- bare Al(111) surface, surface Al atom (bonded to 6 Al, and to F of the adsorbate; 0.4 Å above the adsorbate-free surface's top heavy atom; one of 2 alike) beside reacted XeF2 (split into Xe (with no bond to the surface) and 2 × F (on Al)), coverage = 0.91/nm2: r2SCAN+rVV10 (remark: other products may be lower) minimum Al–Al bond length 2.86 angstrom, maximum Al–Al bond length 2.87 angstrom, distance from surface Al to the bonded F atom of the adsorbate 1.68 angstrom